At the PET-OMat-S (machine-learned potential) level, a neutral Zr vacancy (14-fold site) in Zr6CoSn2 [P-62m] (27-atom cell, from the pure elements) shows a formation energy E_f of 2.76 eV. According to DFT (r2SCAN), a neutral Nb monovacancy (VNb) (site 4 of 4) in Nb4MoCN4 [P3m1, No. 156] (40-atom simulation cell, with respect to the elemental phases) has a formation energy E_f of 3.86 eV.